[DFT-HSE06] V_O with added H near the a-ZrO2/a-Al2O3 interface, distance from interface 1 into the amorphous Al2O3: 5.2 Å (remark: one site in one model; includes a wider rearrangement of the stack; its depth differs with its charge; not checked against measurements): H dissociation energy to interstitial H 4.7 Å into a-Al2O3, E_F at the CBM of a-ZrO2 = 0.35 eV